Computed values

According to MACE-MPA-0 (machine-learned potential), SrAlInGe$_2$O$_8$ in P3 (remark: doubtful: the cell and its end members may not have kept one structure) has an energy of mixing from SrAl2Ge2O8 and SrIn2Ge2O8 in the P-3 structure of 29.30 meV/atom.